DFT results

orthorhombic GeSi2 in Amm2, neutral Ge-site vacancy (next to 1 Ge and 3 Si), 36-site supercell by r²SCAN → mean outward relaxation of the nearest neighbours around the defect -0.209 Å, greatest distance moved by any host atom 0.342 Å
orthorhombic Ti12InSn3 in Pmmm, neutral Sn-site vacancy (site 1 of 2), 32-site supercell by r²SCAN → mean outward relaxation of the nearest neighbours around the defect -0.051 Å, greatest distance moved by any host atom 0.093 Å
monoclinic Hg3ZrSe2Cl6 in P21/c, neutral Hg-site vacancy (site 1 of 2), 24-site supercell by HSE06+D3 → mean outward relaxation of the nearest neighbours around the defect 0.121 Å, greatest distance moved by any host atom 0.648 Å
orthorhombic WMo3Se6Te2 in Imm2, neutral W-on-Te antisite, 24-site supercell by r²SCAN+rVV10 → mean outward relaxation of the nearest neighbours around the defect -0.023 Å, greatest distance moved by any host atom 0.257 Å
triclinic GaAl7P4As4 in P1, neutral P-site vacancy (site 4 of 4), 32-site supercell by r²SCAN → mean outward relaxation of the nearest neighbours around the defect -0.174 Å, greatest distance moved by any host atom 0.379 Å
orthorhombic SrPtCuAl5 in Imm2, neutral Al-on-Pt antisite, 32-site supercell by r²SCAN → mean outward relaxation of the nearest neighbours around the defect 0.065 Å, greatest distance moved by any host atom 0.119 Å
trigonal Pt3Pd3Ge2Si in P3, neutral Si-on-Ge antisite (3-fold site), 27-site supercell by GGA-PBEsol → mean outward relaxation of the nearest neighbours around the defect -0.070 Å, greatest distance moved by any host atom 0.095 Å
trigonal Cu8In3Sn in P3m1, neutral In-site vacancy (next to 12 Cu and 4 In), 36-site supercell by r²SCAN → mean outward relaxation of the nearest neighbours around the defect -0.164 Å, greatest distance moved by any host atom 2.570 Å
WCo2Ni in P4/mmm, neutral Co-on-W antisite, 32-atom cell by r²SCAN (remark: doubtful) → mean outward relaxation of the nearest neighbours around the defect -0.013 Å, greatest distance moved by any host atom 0.026 Å
Al2PAs in C2, neutral Al vacancy (next to 2 As and 2 P), 36-atom cell by r²SCAN (remark: doubtful: the cell, or its vacuum, may be too small for this result) → mean outward relaxation of the nearest neighbours around the defect 0.322 Å, greatest distance moved by any host atom 0.720 Å
monoclinic MgHgZn3Te5 in Cm, neutral Zn-site vacancy (site 2 of 3), 30-site supercell by r²SCAN → mean outward relaxation of the nearest neighbours around the defect -0.071 Å, greatest distance moved by any host atom 0.115 Å
tetragonal TiTa2W5 in I4/mmm, neutral W-site vacancy (next to 8 W), 32-site supercell by r²SCAN → mean outward relaxation of the nearest neighbours around the defect -0.060 Å, greatest distance moved by any host atom 0.060 Å
MgZnO2 in Cm, neutral O vacancy (site 1 of 6), 36-atom cell by r²SCAN → mean outward relaxation of the nearest neighbours around the defect -0.046 Å, greatest distance moved by any host atom 0.312 Å
Ga7As2Sb5 in Cm, neutral Sb-on-Ga antisite (site 6 of 7), 42-atom cell by r²SCAN → mean outward relaxation of the nearest neighbours around the defect 0.230 Å, greatest distance moved by any host atom 0.310 Å
tetragonal ordered Ge0.7Si0.3 in I-4m2, neutral Si-site vacancy (site 1 of 2), 50-site supercell by r²SCAN → mean outward relaxation of the nearest neighbours around the defect -0.144 Å, greatest distance moved by any host atom 0.154 Å
orthorhombic Mg2PtPd3 in Cmmm, neutral Pd-site vacancy (next to 4 Mg, 4 Pd and 4 Pt), 36-site supercell by r²SCAN → mean outward relaxation of the nearest neighbours around the defect -0.053 Å, greatest distance moved by any host atom 0.182 Å